## ZrMo2S6, sheet, on the lattice of ZrSn2S6
optB86b-vdW results
electron work function: 6.11 eV